Simulation summary

When the reaction acac* + HI* → Hacac* + I* on Ru(0001) (Hacac: acetylacetone (enol), acac: acetylacetonate) is calculated with harmonic transition-state theory on rev-vdW-DF2 (remark: this method missed its lab check on barriers; a lower minimum lies just before the saddle), the base-10 logarithm of the per-site forward rate constant in s⁻¹ at 200 °C and unit coverages is 12.9, the base-10 logarithm of the per-site forward rate constant in s⁻¹ at 300 °C and unit coverages is 12.7 and the base-10 logarithm of the per-site forward rate constant in s⁻¹ at 400 °C and unit coverages is 12.5.
When the reaction MoCp2* + O* → Mo(cyclo[CCHCHCHCH])(Cp)* + OH* on Mo(321) is calculated with harmonic transition-state theory on optB88-vdW//rev-vdW-DF2 (remark: the same calculation in rev-vdW-DF2 missed its lab check on barriers; the barrier may be far too high, as the path may not begin at the reactant's lowest pose), the base-10 logarithm of the per-site forward rate constant in s⁻¹ at 200 °C and unit coverages is -4.3, the base-10 logarithm of the per-site forward rate constant in s⁻¹ at 300 °C and unit coverages is -1.4, the base-10 logarithm of the per-site forward rate constant in s⁻¹ at 400 °C and unit coverages is 0.7 and the base-10 logarithm of the per-site reverse rate constant in s⁻¹ at 300 °C and unit coverages is -1.1.